DFT results

monoclinic O<sub>2</sub>Zr [#14], fluorine–yttrium defect pair (F<sub>O</sub>–Y<sub>Zr</sub>), charge +1, spin 1/2, on the O site with 3 Zr at a mean 2.09 Å, about C1 symmetry, nucleus: O with 3 Zr at 2.05 to 2.18 Å, 2.82 Å from the atom with the most spin by DD-PBE0 on HSE06 geometries => isotropic ¹⁷O hyperfine coupling a -7.07 MHz, axial ¹⁷O hyperfine coupling b (A∥ = a + 2b) -8.18 MHz, quadrupole coupling eQVzz/h of ¹⁷O -1.18 MHz, net spin on the atom (in its Voronoi cell) 0.047 electrons
monoclinic HfO<sub>2</sub> [#14], tin–strontium defect pair (Sn<sub>Hf</sub>–Sr<sub>Hf</sub>), charge -1, spin 1/2, about C1 symmetry, nucleus: O with 3 Hf at 2.05 to 2.12 Å, 2.71 Å from the atom with the most spin by PBEsol on HSE06 geometries (remark: this charge is never the stable one) => isotropic ¹⁷O hyperfine coupling a -3.49 MHz, axial ¹⁷O hyperfine coupling b (A∥ = a + 2b) -5.32 MHz, quadrupole coupling eQVzz/h of ¹⁷O -0.47 MHz, net spin on the atom (in its Voronoi cell) 0.033 electrons
corundum (Al<sub>2</sub>O<sub>3</sub>), substitutional palladium on the aluminum site (Pd<sub>Al</sub>), charge -2, spin 1/2, about C1 symmetry, nucleus: O with 3 Al at 1.78 to 1.89 Å and 1 Pd at 2.07 Å, 2.07 Å from the atom with the most spin by PBEsol on HSE06 geometries => isotropic ¹⁷O hyperfine coupling a -36.5 MHz, axial ¹⁷O hyperfine coupling b (A∥ = a + 2b) -14.1 MHz, quadrupole coupling eQVzz/h of ¹⁷O 1.56 MHz, net spin on the atom (in its Voronoi cell) 0.084 electrons
alpha-quartz O<sub>2</sub>Si [#154], hafnium–sodium defect pair (Hf<sub>Si</sub>–Na<sub>i</sub>), charge 0, spin 1/2, about C1 symmetry, nucleus: O with 1 Si at 1.58 Å, 1 Hf at 2.01 Å and 1 Na at 2.12 Å, 2.01 Å from the atom with the most spin by DD-PBE0 on HSE06 geometries (remark: this charge is never the stable one) => isotropic ¹⁷O hyperfine coupling a -32.5 MHz, axial ¹⁷O hyperfine coupling b (A∥ = a + 2b) -2.57 MHz, quadrupole coupling eQVzz/h of ¹⁷O -3.53 MHz, net spin on the atom (in its Voronoi cell) 0.046 electrons
cubic O<sub>3</sub>Y<sub>2</sub>, substitutional bismuth on the yttrium site (Bi<sub>Y</sub>), charge -3, spin 1/2, on the Y site with 6 O at a mean 2.28 Å, about C1 symmetry, nucleus: O with 4 Y at 2.23 to 2.33 Å, 3.49 Å from the atom with the most spin by DD-PBE0 on HSE06 geometries (remark: this charge is never the stable one) => isotropic ¹⁷O hyperfine coupling a -13.4 MHz, axial ¹⁷O hyperfine coupling b (A∥ = a + 2b) -3.17 MHz, quadrupole coupling eQVzz/h of ¹⁷O -1.20 MHz, net spin on the atom (in its Voronoi cell) 0.037 electrons
hexagonal La<sub>2</sub>O<sub>3</sub> [#164], fluorine–hafnium defect pair (F<sub>O</sub>–Hf<sub>La</sub>), charge -1, spin 1/2, on the O site with 6 La at a mean 2.73 Å, about C1 symmetry, nucleus: O with 4 La at 2.32 to 2.39 Å, 2.37 Å from the atom with the most spin by DD-PBE0 on HSE06 geometries (remark: the cell is far too small for this state) => isotropic ¹⁷O hyperfine coupling a -2.35 MHz, axial ¹⁷O hyperfine coupling b (A∥ = a + 2b) -3.93 MHz, quadrupole coupling eQVzz/h of ¹⁷O 0.92 MHz, net spin on the atom (in its Voronoi cell) 0.075 electrons
α-quartz GeO<sub>2</sub> [#152], nitrogen–nitrogen defect pair (N<sub>O</sub>–N<sub>O</sub>), charge -1, spin 1/2, about C1 symmetry, nucleus: O with 2 Ge at 1.74 to 1.76 Å, 2.88 Å from the atom with the most spin by PBEsol on HSE06 geometries (remark: this charge is never the stable one) => isotropic ¹⁷O hyperfine coupling a -4.60 MHz, axial ¹⁷O hyperfine coupling b (A∥ = a + 2b) -1.18 MHz, quadrupole coupling eQVzz/h of ¹⁷O -7.15 MHz, net spin on the atom (in its Voronoi cell) 0.006 electrons
zircon-type HfO<sub>4</sub>Si, aluminum–titanium defect pair (Al<sub>Si</sub>–Ti<sub>Hf</sub>), charge +2, spin 3/2, about C1 symmetry, nucleus: O with 1 Si at 1.66 Å and 1 Hf at 2.11 Å, 3.49 Å from the atom with the most spin by r2SCAN on HSE06 geometries (remark: in a test radical the isotropic part was over 25% off the all-electron value) => isotropic ¹⁷O hyperfine coupling a -26.3 MHz, axial ¹⁷O hyperfine coupling b (A∥ = a + 2b) -29.9 MHz
rutile TiO2 [P42/mnm], Mn on Ti's site, charge -1, spin 2, about D2h symmetry, nucleus: O with 2 Ti at 1.86 to 1.87 Å and 1 Mn at 2.09 Å, 2.09 Å from the atom with the most spin, mean of 2 alike by r2SCAN on HSE06 geometries (remark: in a test radical the isotropic part was over 25% off the all-electron value) => isotropic ¹⁷O hyperfine coupling a -13.5 MHz, axial ¹⁷O hyperfine coupling b (A∥ = a + 2b) -0.69 MHz
MgO, lithium–nitrogen defect pair (Li<sub>Mg</sub>–N<sub>O</sub>), charge 0, spin 1, about C2v symmetry, nucleus: O with 5 Mg at 2.06 to 2.09 Å and 1 Li at 2.16 Å, 2.98 Å from the atom with the most spin, mean of 4 alike by HSE06 => isotropic ¹⁷O hyperfine coupling a -2.77 MHz, axial ¹⁷O hyperfine coupling b (A∥ = a + 2b) -2.92 MHz, quadrupole coupling eQVzz/h of ¹⁷O -0.47 MHz, field-gradient asymmetry η 0.46, net spin on the atom (in its Voronoi cell) 0.030 electrons, net s spin on the atom (in its PAW sphere) 0.001 electrons
beta-Ga2O3 [C2/m], Fe on Ga's site next to Si on Ga's site, charge +1, spin 5/2, on the Ga site with 4 O at a mean 1.84 Å and the Ga site with 6 O at a mean 2.00 Å, about Cs symmetry, nucleus: O with 2 Ga at 1.83 to 1.94 Å and 1 Fe at 1.95 Å, 1.95 Å from the atom with the most spin, mean of 2 alike by HSE06 => isotropic ¹⁷O hyperfine coupling a -13.3 MHz, axial ¹⁷O hyperfine coupling b (A∥ = a + 2b) -2.60 MHz, quadrupole coupling eQVzz/h of ¹⁷O 4.41 MHz, field-gradient asymmetry η 0.68, net spin on the atom (in its Voronoi cell) 0.140 electrons, net s spin on the atom (in its PAW sphere) 0.008 electrons
zircon-type O<sub>4</sub>SiZr, lanthanum–hydrogen defect pair (La<sub>Zr</sub>–H<sub>i</sub>), charge +2, spin 1, about C1 symmetry, nucleus: O with 1 Si at 1.66 Å and 2 Zr at 2.23 to 2.31 Å, 7.93 Å from the atom with the most spin by PBEsol on HSE06 geometries (remark: the defect's images may have set the spin's place) => isotropic ¹⁷O hyperfine coupling a -18.9 MHz, axial ¹⁷O hyperfine coupling b (A∥ = a + 2b) -28.4 MHz, quadrupole coupling eQVzz/h of ¹⁷O -3.87 MHz, net spin on the atom (in its Voronoi cell) 0.358 electrons
rutile SnO2 [P42/mnm], Cr on Sn's site, charge +2, spin 1, about C2v symmetry, nucleus: O with 1 Cr at 1.67 Å and 2 Sn at 2.24 Å, 1.67 Å from the atom with the most spin by r2SCAN on HSE06 geometries (remark: in a test radical the isotropic part was over 25% off the all-electron value) => isotropic ¹⁷O hyperfine coupling a 5.72 MHz, axial ¹⁷O hyperfine coupling b (A∥ = a + 2b) 1.20 MHz